Calculated properties

When MgRh2TiO6 (R3) is calculated with r2SCAN+U, the BTE-calculated LTC along the a axis at room temperature using r2SCAN+U is 16.99 W/(m·K), the κ_lat,b (300 K, BTE, r²SCAN+U) is 16.99 W/(m·K), the phonon thermal conductivity in the c direction at room temperature from the BTE with r2SCAN+U force constants is 20.64 W/(m·K), the maximum directional κ_L at room temperature from the r2SCAN+U phonon Boltzmann transport equation is 20.64 W/(m·K), the phonon mean free path at 50% cumulative lattice thermal conductivity at room temperature (BTE, r2SCAN+U) is 103.4 nm and the average κ_L at room temperature without isotope scattering (r2SCAN+U, phonon BTE) is 18.28 W/(m·K).
We ran HSE06+D3 on BF3 (R-3c) and found that its ΔE_f is -2.93 eV atom⁻¹.
When Cs2Bi2V2WO12 (C2/c) is calculated with PBEsol, the modulus of rigidity is 19 GPa and the modulus of elasticity in tension is 48 GPa.
When anatase TiO2 (I41/amd) is calculated with r2SCAN, the volumetric mass density is 3.88 g/cm3, the formation energy ΔE_cp relative to the most competing phases is -151 meV atom⁻¹ and the cohesion energy is 6.78 eV atom⁻¹. Measurements on TiO2 (I41/amd) find a density of 3.9 g/cm³ (anatase, specific gravity) and a cohesive energy of 6.5625 eV per atom (anatase, 0 K).
When a (110) slab of PbNb2O6 (Amm2) is calculated with r2SCAN+rVV10, the surface energy σ is 1.17 J m⁻².
When MgTe2 (Pbca) (temperature: 600, bands: hse06, carriers: holes, doping: 19) is calculated with AMSET without the carriers' screening of phonons (r2SCAN's bands fitted to HSE06's, with spin-orbit coupling), the μ_h (AMSET, 600 K) is 17 cm²/Vs, the second-best-axis μ_p at 600 K computed with AMSET is 17 cm²/Vs, the relative contribution of polar optical phonons to hole scattering in the pure crystal at 600 K is 94 %, the Fröhlich scattering rate for holes in the pristine material at 600 K is 127.8 per ps, the AMSET-calculated mobility at 600 K for a hole concentration of 10¹⁹ cm⁻³ is 14 cm²/Vs and the p-type conductivity at p = 10¹⁹ cm⁻³ and 600 K (AMSET) is 22 S/cm.
When Tl2AgGa3Al4S12 (P1) is calculated with r2SCAN, the magnetic moment is 0.00 μB/atom.
We ran r2SCAN+rVV10 on Te2Se (C2) and found that its volume per atom is 31.4 Å³ per atom.
We ran r2SCAN on BaMgAsH (P4/nmm) and found that its magnetic moment is 0.00 μB/atom.
We ran r2SCAN on LiSr4Mg7ON7 (P3m1) and found that its ΔE_f is -1.02 eV atom⁻¹.
When MoGaSi (Fdd2) is calculated with r2SCAN, the bulk modulus K is 189 GPa.
When tungstenite (WS2) (P6_3/mmc) (temperature: 300) is calculated with Boltzmann equation in PET-MAD, on a structure that the potential relaxed and DFT didn't, the direction-averaged lattice thermal conductivity at room temperature from the phonon BTE with a machine-learning interatomic potential is 97.72 W/(m·K), the mean lattice contribution to the thermal conductivity at room temperature with all elements monoisotopic (Boltzmann equation, machine-learnt potential) is 126.48 W/(m·K), the average phonon broadening relative to mode frequency at room temperature from the BTE with a machine-learning force field is 0.22 %, the relative weight of the Wigner coherence term in κ_lat at room temperature (BTE with an ML interatomic potential) is 0.03 %, the four-phonon scattering rate normalized to the total rate for heat-carrying phonons at room temperature (BTE with MLP force constants) is 6.1 % and the thermal-conductivity-weighted median phonon mean free path at room temperature from the BTE with a machine-learning interatomic potential is 271.4 nm. When WS2 (P63/mmc) is measured, the thermal conductivity is 53 W/(m K) (bilayer).
We ran r2SCANh on ordered Ba0.5Sr0.5ZrSe0.5S2.5 (Pmc2_1) and found that its clamped-ion dielectric permittivity ε(∞) is 7.70, its frequency of the lowest-lying optic mode at the zone centre is 45 cm-1 and its highest optical phonon frequency for q → 0 including the nonanalytic term is 411 cm-1.
When a (012) slab of Na2SbBr5 (P-1) is calculated with r2SCAN+rVV10, the surface energy σ is 0.18 J m⁻².
We ran r2SCAN+rVV10 on Mg3B2O2 (R-3m) and found that its volume per atom is 9.4 Å³ per atom.
When YbMn4Be10As10 (C2/m) is calculated with r2SCAN, the ΔE_f is -0.35 eV atom⁻¹.
We ran Boltzmann equation in r2SCAN on BaMg5As4 (P-3m1) and found that its ratio of coherence conductivity κ_c to total lattice thermal conductivity κ_L at room temperature (BTE with the r2SCAN functional) is 13.73 %, its r2SCAN anisotropy ratio (max/min) of the lattice thermal conductivity κ_L at room temperature is 1.1, its lattice thermal conductivity along the least conductive direction at room temperature (r2SCAN) is 1.36 W/(m·K), its r2SCAN average phonon linewidth-to-frequency ratio at room temperature is 3.9 % and its directionally averaged lattice thermal conductivity κ_L at room temperature from the r2SCAN phonon BTE is 1.42 W/(m·K).
When ordered CdSe0.25S0.75 (P-43m) is calculated with DD-RSH-CAM with spin-orbit coupling, the computed E_gap is 2.41 eV.
We ran r2SCAN+rVV10 on a (102) slab of CdTeO3 (Pbca) and found that its surface energy σ is 0.55 J m⁻².
When HfCoSn (P-62m) is calculated with r2SCAN, the modulus of rigidity is 79 GPa and the modulus of elasticity in tension is 202 GPa.
When Ti4RuOs3 (P4/mmm) is calculated with r2SCAN, the bulk modulus K is 254 GPa.
We ran r2SCAN on a (211) slab of Ru2AlGe (Fm-3m) and found that its workfunction is 4.51 eV.
When c-BN (carriers: holes) is calculated with a model fitted to full electron-phonon transport (PBEsol, on bands fitted to HSE06's, with spin-orbit coupling), the maximum p-type power factor (direction-averaged, from a model fitted to full matrix elements) is 200 μW/(cm K²).
When Zr(SeO3)2 (P2_1/c) is calculated with r2SCAN+rVV10, the volumetric mass density is 4.13 g/cm3, the formation energy ΔE_cp relative to the most competing phases is -50 meV atom⁻¹ and the cohesion energy is 4.98 eV atom⁻¹. Measurements on Zr(SeO3)2 (phase not stated) find a density of 4.3 g/cm³.